Computed values

* C26H12Br4FeO2S12 (space group C2/c), biaxially strained by +2% in the (001) plane, cell otherwise fixed: r2SCAN+D3(BJ) density of states within about 0.4 eV of the Fermi energy 0.078 states/eV per atom, spin polarization near the Fermi level -15.83 %, maximum spin magnetic moment on a single atom 3.852 Bohr magnetons
* Ag3GeS4 (space group Pmn2_1), -2% strain applied along the [001] axis: r2SCAN-L density of states within about 0.4 eV of the Fermi energy 0.641 states/eV per atom